{"formula": "LaYIr2As2", "sg": "Imm2", "case": "1 + 1 superlattice", "xc": "r2SCAN meta-GGA", "average distance from Y to its 12 nearest neighbors [Å]": 3.177}